Computed values

rev-vdW-DF2 gives Bi2Se3 (space group P-3m1) a calculated VBM–CBM gap of 0.39 eV. Experimentally, Bi2Se3 (R-3m) has a band gap of 0.3 eV (298 K).